Computed values

AuCu3-type UPb₃ (Pm3̄m), Al_Pb, site fraction 1/24 / DFT-HSE06 (remark: not the ground state) / density of states within about 0.4 eV of the Fermi level 0.490 states/eV per atom / spin polarisation near the Fermi level 10.35 % / net spin moment of the cell 23.42 μB / largest spin moment on one atom 2.726 μB